First-principles data

PBEsol gives tetragonal Hf₂TiCrN₄ in I-4m2 a D(E) averaged from about 0.4 eV below to about 0.4 eV above EF of 0.444 states/eV per atom, a spin polarisation of the electronic states near the Fermi level of 15.99 % and a max. atomic spin moment ms of 2.288 μB.
vdW-DF-cx predicts that La substituting for Ba in Ba2NiOsO6 in Fm-3m (1 in 8) has a D(E) averaged from about 0.4 eV below to about 0.4 eV above EF of 0.515 states/eV per atom, a spin polarisation of the electronic states near the Fermi level of 30.07 %, a net spin magnetisation per cell of 15.8 μB and a max. atomic spin moment ms of 1.577 μB.